With r2SCAN+rVV10//rev-vdW-DF2, we obtain for O3(ads) on Ru(10-15) with an initial EtCp coverage of 1.8 per nm² (simulation cell of 1.69 nm² in the surface plane) (remark: the same calculation in rev-vdW-DF2 missed its lab check on clean surfaces; includes a transfer of charge that depends on the cell, and is probably overstated; an adsorbed state may be short-lived; only a state on top of the layer, and a chemisorbed one may have been missed; it may split as it lands) an adsorption energy (negative values indicate binding) of -1.26 eV.